DFT results

r²SCAN+rVV10 predicts that one HCl molecule in H-free amorphous silicon oxycarbide with 9 at.% C (Si42C10O64 model) (saddle point at the diffusion bottleneck in one simulation cell, ring of 12 Si + 1 C + 11 O, center 2.72 Å from the nearest unperturbed host atom, closest contact d(H–O) = 1.94 Å) (remark: the glass is a bond-switching model; for the intact gas, which may also react with the glass; the top is approximate, as no saddle converged) has a harmonic vibrational frequency of the guest's highest mode with the glass atoms frozen of 2820 cm^-1, a harmonic vibrational frequency of the guest's 2nd highest mode with the glass atoms frozen of 500 cm^-1, a rigid-host harmonic frequency ω of guest mode 3 (in descending order of frequency) of 340 cm^-1, a 4th highest harmonic eigenfrequency of the guest with the glass immobilised of 150 cm^-1 and a 5th highest harmonic eigenfrequency of the guest with the glass immobilised of 100 cm^-1.
r²SCAN+rVV10 gives one H2 molecule in a-SiO2 with OH:Si = 1:6 (Si36O75H6 cell) (transition-state structure in the ring of 12 Si and 12 O forming one cell's limiting constriction, whose centre lies 2.43 Å from the nearest atom of the undistorted network, shortest contact 2.40 Å from guest H to host O) (remark: the glass is a bond-switching model) a harmonic vibrational frequency of the guest's highest mode with the glass atoms frozen of 4400 cm^-1, a harmonic vibrational frequency of the guest's 2nd highest mode with the glass atoms frozen of 550 cm^-1, a rigid-host harmonic frequency ω of guest mode 3 (in descending order of frequency) of 350 cm^-1, a 4th highest harmonic eigenfrequency of the guest with the glass immobilised of 290 cm^-1 and a 5th highest harmonic eigenfrequency of the guest with the glass immobilised of 220 cm^-1.
r²SCAN+rVV10 predicts that one CH4 molecule in phosphosilicate glass with one P to eight Si (modelled as Si32P4O74) (at one cell's bottleneck, in a ring of 7 Si, 2 P and 9 O atoms, centred 1.8 Å from the nearest atom of the undisturbed glass, closest contact H to O 2.02 Å, at the transition state) (remark: the glass is a bond-switching model) has a harmonic vibrational frequency of the guest's highest mode with the glass atoms frozen of 3350 cm^-1, a harmonic vibrational frequency of the guest's 2nd highest mode with the glass atoms frozen of 3220 cm^-1, a rigid-host harmonic frequency ω of guest mode 3 (in descending order of frequency) of 3190 cm^-1, a 4th highest harmonic eigenfrequency of the guest with the glass immobilised of 3080 cm^-1, a 5th highest harmonic eigenfrequency of the guest with the glass immobilised of 1620 cm^-1 and a 6th highest harmonic eigenfrequency of the guest with the glass immobilised of 1550 cm^-1.
r²SCAN+rVV10 predicts that one He atom in organosilicate glass (SiCOH) with one methyl group to each Si (modelled as Si22C22O33H66) (at one cell's lowest site, centred 2.59 Å from the nearest atom of the undisturbed glass, closest contact He to H 2.63 Å, at rest) (remark: the glass is a bond-switching model) has a harmonic vibrational frequency of the guest's highest mode with the glass atoms frozen of 120 cm^-1, a harmonic vibrational frequency of the guest's 2nd highest mode with the glass atoms frozen of 100 cm^-1 and a rigid-host harmonic frequency ω of guest mode 3 (in descending order of frequency) of 60 cm^-1.
r²SCAN+rVV10 gives one N2 molecule in amorphous Al2O3 network (site of lowest insertion energy in one supercell, nearest atom of the unperturbed glass 2.16 Å from its center, tightest contact N–O 2.36 Å, thermal motion neglected) (remark: a learned potential made the glass; for the intact gas, which may also react with the glass) a harmonic vibrational frequency of the guest's highest mode with the glass atoms frozen of 2470 cm^-1, a harmonic vibrational frequency of the guest's 2nd highest mode with the glass atoms frozen of 300 cm^-1, a rigid-host harmonic frequency ω of guest mode 3 (in descending order of frequency) of 260 cm^-1, a 4th highest harmonic eigenfrequency of the guest with the glass immobilised of 190 cm^-1, a 5th highest harmonic eigenfrequency of the guest with the glass immobilised of 160 cm^-1 and a 6th highest harmonic eigenfrequency of the guest with the glass immobilised of 50 cm^-1.
r²SCAN+rVV10 gives one H2O molecule in amorphous Ta2O5 (at one cell's lowest site, centred 2.3 Å from the nearest atom of the undisturbed glass, closest contact H to O 1.75 Å, at rest) (remark: a learned potential made the glass; for the intact gas, which may also react with the glass) a 7th highest harmonic eigenfrequency of the guest with the glass immobilised of 480 cm^-1, a 8th highest harmonic eigenfrequency of the guest with the glass immobilised of 270 cm^-1 and a 9th highest harmonic eigenfrequency of the guest with the glass immobilised of 190 cm^-1.
r²SCAN+rVV10 gives one Ne atom in amorphous Si2N2O network (saddle point at the diffusion bottleneck in one simulation cell, ring of 5 Si + 4 N + 1 O, center 1.85 Å from the nearest unperturbed host atom, closest contact d(Ne–O) = 2.19 Å) (remark: a learned potential made the glass) a harmonic vibrational frequency of the guest's highest mode with the glass atoms frozen of 470 cm^-1 and a harmonic vibrational frequency of the guest's 2nd highest mode with the glass atoms frozen of 300 cm^-1.
r²SCAN+rVV10 gives one Xe atom in hydrogenated amorphous silicon nitride (SiN:H) with 20% H (modelled as Si44N62H26) (at one cell's lowest site, centred 0.73 Å from the nearest atom of the undisturbed glass, closest contact Xe to H 2.42 Å, at rest) (remark: the glass is a bond-switching model; counted from a lower form of the glass) a harmonic vibrational frequency of the guest's highest mode with the glass atoms frozen of 120 cm^-1, a harmonic vibrational frequency of the guest's 2nd highest mode with the glass atoms frozen of 80 cm^-1 and a rigid-host harmonic frequency ω of guest mode 3 (in descending order of frequency) of 60 cm^-1.